| Formula | System | Theory | Remark | Initial-state part of the O 1s shift (relative to O bonded to C and Si in gaseous Si(OEt)4, after adding the adsorbate-free surface's work function) [eV] |
|---|---|---|---|---|
| Mo(110) (clean surface) | O atom (bonded to C and Si) of intact adsorbed Si(OEt)4, coverage 0.89 × 10¹⁴ cm⁻² | r2SCAN ΔSCF on r2SCAN+rVV10 geometries | not checked against measurements; partly dissociated, with a bond stretched by over 18% | 1.22 |